r2SCAN run on Hf₁₈Ti₉C₂₇N in C2/m, No. 12, spin-paired calculation finished: computed band gap = 0.00 eV
HSE06 run on MgSn₂O₅ in Cmcm, No. 63 finished: computed band gap = 3.67 eV
r2SCAN run on CaMg₄Au₂ in P4₂/mnm, No. 136 finished: computed band gap = 0.00 eV
r2SCAN run on NaSnF₅ in C2/c, No. 15 finished: computed band gap = 5.55 eV
r2SCAN run on Ta₈Nb₈C₆F in P3m1, No. 156, spin-paired calculation finished: computed band gap = 0.00 eV
r2SCAN run on antiperovskite Co₃CuN finished: computed band gap = 0.00 eV
PBEsol run on alpha-molybdenum monoboride finished: computed band gap = 0.00 eV; vs measured: band gap = 0 eV (α, metallic, no gap)
HSE06 run on Rb₂HgTe₂ in Ibam, No. 72 finished: computed band gap = 2.01 eV